Simulation summary

rSCAN run on WSSe, 2D form, bilayer, 0° twist, S at the hollow site finished: calculated band gap = 1.09 eV
LDA run on GaSe (gallium(II) selenide), 2D form, 180°-twisted bilayer with Se in the hollow position finished: calculated band gap = 1.27 eV